{"compound": "tetragonal Ga2AlSb3", "space_group": "I-4m2", "system": "ε_[100] = +3.6%, uniaxial", "method": "OFR2", "calculated smallest direct gap [eV]": 0.407}
{"compound": "trigonal barium zincate (BaZnO2)", "space_group": "P3_121", "system": "ε_[1-100] = -3%, uniaxial", "method": "r²SCAN", "calculated smallest direct gap [eV]": 2.799}
{"compound": "rhombohedral boron monoselenide (BSe)", "space_group": "R-3m", "system": "+0.8% equibiaxial strain in (0001)", "method": "GW (G0W0 from r2SCAN)", "calculated smallest direct gap [eV]": 4.173}
{"compound": "Ga3B2P5", "space_group": "Imm2", "method": "revPBE0", "calculated smallest direct gap [eV]": 2.374}
{"compound": "triclinic PdSe6Br2", "space_group": "P-1", "method": "PBE0", "calculated smallest direct gap [eV]": 2.319}
{"compound": "orthorhombic ordered Cs0.5Rb0.5Te", "space_group": "Pmc2_1", "system": "+2% biaxial strain in (001), no Poisson relaxation", "method": "HSE", "calculated smallest direct gap [eV]": 1.892}
{"compound": "cubic tin disulfide (SnS2)", "space_group": "Fd-3m", "system": "strained +1.8% in shear between [001] and [110]", "expt.": "unstrained SnS2 (CdI2 type (C6), P-3m1): smallest direct gap 2.88 eV (direct transition, optical absorption)", "method": "HSE", "calculated smallest direct gap [eV]": 2.161}
{"compound": "BiP3S2Te4", "space_group": "R3m", "method": "HSE06+D3(BJ)", "calculated smallest direct gap [eV]": 0.270}
{"compound": "AlPO4", "space_group": "P21", "system": "+2.4% biaxial strain in the (001) plane", "method": "HSE", "calculated smallest direct gap [eV]": 7.262, "energy relative to the unstrained cell [meV/atom]": 1.659, "mean in-plane stress, positive in tension [GPa]": 0.787}
{"compound": "tetragonal CHN", "space_group": "I4mm", "system": "external pressure of 3 GPa", "method": "HSE06+D3", "calculated smallest direct gap [eV]": 7.889}
{"compound": "hexagonal ScInS2", "space_group": "P6_3/mmc", "system": "-3% equibiaxial strain in (0001)", "method": "HSE", "calculated smallest direct gap [eV]": 2.138, "energy relative to the unstrained cell [meV/atom]": 14.75, "mean in-plane stress, positive in tension [GPa]": -3.662}
{"compound": "thortveitite (Sc2Si2O7)", "space_group": "C2/m", "system": "+2.4% biaxial strain in the (001) plane", "method": "HSE", "calculated smallest direct gap [eV]": 6.526}
{"compound": "Ca2AsPS6", "space_group": "R3", "method": "rVV10", "calculated smallest direct gap [eV]": 2.184}
{"compound": "trigonal W2Mo2S7Se", "space_group": "P3m1", "system": "+1.5% biaxial strain in (0001), no Poisson relaxation", "method": "HSE06+D3(BJ)", "calculated smallest direct gap [eV]": 1.625, "energy relative to the unstrained cell [meV/atom]": 7.702, "mean in-plane stress, positive in tension [GPa]": 4.712}
{"compound": "monoclinic ordered Sr0.5Ca0.5O2", "space_group": "C2", "system": "+3% equibiaxial strain in (001)", "method": "WC", "calculated smallest direct gap [eV]": 3.315}
{"compound": "tetragonal LiLaS2", "space_group": "I4_1/amd", "method": "HSE", "calculated smallest direct gap [eV]": 3.252}